Calculated properties

Calculations on C on N's site in wurtzite AlN [P63mc] (net spin 0 μB at charge +5 and 1 μB at charge +4, in a metastable form at charge +4) with HISS (remark: it has rearranged away from the named sites; an unsure charge correction; this method missed its lab check) yield a (+5/+4) charge transition level above the VBM of 0.88 eV and a (+5/+4) charge transition level below the CBM of 5.74 eV.
Calculations on a sulfur-vacancy complex (V_Si–S_Si) in c-elemental silicon (spin-polarized, total moment 0 μB at charge state 0 and 1 μB at charge state -1) with r2SCAN (remark: the spin is unsure; one charge would lose its carrier to a band; this method missed its lab check) yield a (0/-1) charge transition level above the VBM of 0.79 eV and a (0/-1) charge transition level below the CBM of -0.02 eV.
With DD-RSH-CAM, we obtain for Si on Te's site in α-As2Te3 [C2/m] (on the 4i site with 3 As neighbours at a mean 2.82 Å) (remark: a lower state may be missing; spin-orbit coupling matters here, and is left out; this method missed its lab check) a (0/-2) charge transition level above the VBM of 0.17 eV and a (0/-2) charge transition level below the CBM of 0.44 eV.
With r2SCAN, we obtain for Cr on Al's site in α-Al2O3 [R-3c] (net spin 3 μB at charge 0 and 4 μB at charge -1) (remark: this method missed its lab check) a (0/-1) charge transition level above the VBM of 5.50 eV and a (0/-1) charge transition level below the CBM of 1.65 eV.
With DD-PBE0 on r2SCAN geometries, we obtain for an added Ru atom in a-La₂O₃ (ensemble mean over amorphous models, lowest-energy site in each) (remark: not checked against measurements; a learned potential made the glass) a (+3/+2) charge transition level above the VBM of 2.74 eV, a (+2/+1) charge transition level above the VBM of 3.45 eV and a (+1/0) charge transition level above the VBM of 3.61 eV.
Calculations on Ga on Si's site next to a vacancy of Si in zinc-blende SiGe [F-43m] (an ordered alloy, net spin 0 μB at charge -1 and 1 μB at charge -2) with r2SCAN (remark: the same atoms are lower as another defect; the spin is unsure; the pair isn't bound at some charges; this method missed its lab check) yield a (-1/-2) charge transition level above the VBM of 0.51 eV and a (-1/-2) charge transition level below the CBM of 0.26 eV.
Calculations on Ge_Sn in free-standing monolayer 1T-SnSe₂ with rev-vdW-DF2 (remark: depends on the cell's size; one charge is never the lowest in HSE06 (negative U); such values missed their lab check) yield a (+1/0) charge transition level above the VBM of -0.34 eV, a (+1/0) charge transition level below the CBM of 1.05 eV and an absolute (+1/0) transition level (vacuum level = 0) of -6.51 eV.
With r2SCAN, we obtain for the iridium interstitial in beta-trisilicon tetranitride (spin-polarized, total moment 0 μB at charge state +3 and 1 μB at charge state +2) (remark: this method missed its lab check) a (+3/+2) charge transition level above the VBM of 0.00 eV and a (+3/+2) charge transition level below the CBM of 4.98 eV.
Calculations on a tin substitutional on tantalum in ferroelectric lithium metatantalate [R3c, #161] with DD-RSH-CAM (remark: this method missed its lab check) yield a (0/-1) charge transition level above the VBM of 1.92 eV and a (0/-1) charge transition level below the CBM of 4.70 eV.
Calculations on the silicon interstitial in hexagonal cadmium(II) sulfide with HSE06 (remark: a lower state may be missing; the guest may have taken a host atom's site; this method missed its lab check) yield a (+4/+2) charge transition level above the VBM of 0.91 eV and a (+4/+2) charge transition level below the CBM of 1.32 eV.
Calculations on the iridium interstitial in low quartz (silicon dioxide) (spin-polarized, total moment 0 μB at charge state -1 and 1 μB at charge state -2, not the lowest-energy structure but a metastable one at charge state -2) with HISS (remark: this method missed its lab check) yield a (-1/-2) charge transition level above the VBM of 8.58 eV and a (-1/-2) charge transition level below the CBM of 0.39 eV.
Calculations on O interstitial in amorphous In-Zn-O (In:Zn = 2:1) (site whose relaxed q = 0 state is a peroxy group, bonds in Å: first O to Zn 2.08, In 2.18 and In 2.44, second O to In 2.26 and 2.27) with r2SCAN (remark: a learned potential made the glass; not checked against measurements, and a related check on crystals missed; one site in one model; includes a lasting rearrangement of the glass) yield a (0/-2) charge transition level above the VBM of 0.26 eV.
With HSE06 on r2SCAN geometries, we obtain for an added Zn atom in a-AlN (ensemble mean over amorphous models, lowest-energy site in each) (remark: not checked against measurements; a learned potential made the glass) a (+2/0) charge transition level above the VBM of 1.94 eV.
Calculations on a tantalum substitutional on silicon in sinoite (disilicon dinitride oxide) with DD-RSH-CAM (remark: spin-orbit coupling matters here, and is left out; less sure for a partly filled d or f shell; the host's gap may be too wide; this method missed its lab check) yield a (+1/0) charge transition level above the VBM of 4.66 eV and a (+1/0) charge transition level below the CBM of 3.45 eV.
With G₀W₀@r2SCAN + r2SCAN relaxation energies, we obtain for a nickel substitutional on silicon in ordered Ge₀.₂₅Si₀.₇₅ [P4̄m2, #115] (ordered alloy, 1c site with 4 Si nearest neighbors at an average distance of 2.36 Å) (remark: less sure for a partly filled d or f shell; not converged with the cell's size; not checked against measurements) a (0/-1) charge transition level above the VBM of 0.56 eV.
With dielectric-dependent range-separated hybrid r2SCAN, we obtain for Pt monovacancy in a freestanding 1T-phase PtS₂ monolayer (remark: the defect holds the carrier little better than the perfect sheet does; an unsure charge correction; such values missed their lab check) a (-1/-2) charge transition level above the VBM of 3.20 eV, a (-1/-2) charge transition level below the CBM of -0.04 eV and an absolute (-1/-2) transition level (vacuum level = 0) of -4.06 eV.
Calculations on C_S in free-standing monolayer 1T-HfS₂ with rev-vdW-DF2 (remark: the same atoms are lower as another defect; such values missed their lab check) yield a (+1/0) charge transition level above the VBM of 0.21 eV, a (+1/0) charge transition level below the CBM of 1.02 eV, an absolute (+1/0) transition level (vacuum level = 0) of -6.31 eV, a (0/-2) charge transition level above the VBM of 0.71 eV, a (0/-2) charge transition level below the CBM of 0.51 eV and an absolute (0/-2) transition level (vacuum level = 0) of -5.81 eV.
With r2SCAN+rVV10 with HSE06 band edges, we obtain for an iodine substitutional on sulfur in tungstenite (tungsten disulphide) [P6₃/mmc, #194] (remark: this method missed its lab check) a (+1/0) charge transition level above the VBM of 1.18 eV and a (+1/0) charge transition level below the CBM of 0.41 eV.
Calculations on an extra Ga atom in fluorosilicate glass (SiOF) with 7% F (ensemble mean over amorphous models, lowest-energy site in each) with r2SCAN (remark: not checked against measurements; the glass is a bond-switching model) yield a (+1/0) charge transition level above the VBM of 4.90 eV.
With r2SCAN with HSE06 band edges, we obtain for an iridium substitutional on yttrium in C-type yttrium(III) oxide (lattice site of multiplicity 8 and Wyckoff letter a, bonded to 6 O, bond lengths averaging 2.28 Å) (remark: spin-orbit coupling matters here, and is left out; less sure for a partly filled d or f shell; the host's gap may be too narrow) a (+3/+2) charge transition level above the VBM of 1.03 eV, a (+3/+2) charge transition level below the CBM of 4.62 eV, a (+2/+1) charge transition level above the VBM of 1.83 eV, a (+2/+1) charge transition level below the CBM of 3.83 eV, a (+1/0) charge transition level above the VBM of 2.60 eV and a (+1/0) charge transition level below the CBM of 3.05 eV.
Calculations on the manganese interstitial in rock-salt magnesia with r2SCAN with HSE06 band edges (remark: a lower state may be missing; the guest may have taken a host atom's site; less sure for a partly filled d or f shell; an unsure finite-size correction; the host's gap may be too narrow) yield a (+4/+3) charge transition level above the VBM of 0.79 eV and a (+4/+3) charge transition level below the CBM of 5.75 eV.
With DD-r2SCAN, we obtain for a tin substitutional on hafnium in m-hafnium dioxide (lowest formation energy configuration for each q) (remark: not checked against measurements) a (0/-2) charge transition level above the VBM of 5.22 eV, a shift per unit pressure of the (0/-2) defect level measured from the valence band edge, ET − EV of 53 meV/GPa and a rate of change with pressure of EC − ET for the (0/-2) level of -45 meV/GPa.
Calculations on a chromium substitutional on zirconium in t-zirconium oxide with r2SCAN with HSE06 band edges (remark: less sure for a partly filled d or f shell; a charge may not be stable; the host's gap may be too narrow; this method missed its lab check) yield a (+2/+1) charge transition level above the VBM of 1.80 eV, a (+2/+1) charge transition level below the CBM of 3.91 eV, a (+1/0) charge transition level above the VBM of 1.94 eV and a (+1/0) charge transition level below the CBM of 3.77 eV.
Calculations on GaSe (monolayer, freestanding) with an in-plane pair of adjacent V_Se defects with dielectric-dependent range-separated hybrid r2SCAN (remark: such values missed their lab check) yield a (+2/+1) charge transition level above the VBM of 0.53 eV, a (+2/+1) charge transition level below the CBM of 3.20 eV, an absolute (+2/+1) transition level (vacuum level = 0) of -6.26 eV, a (+1/0) charge transition level above the VBM of 0.98 eV, a (+1/0) charge transition level below the CBM of 2.76 eV and an absolute (+1/0) transition level (vacuum level = 0) of -5.82 eV.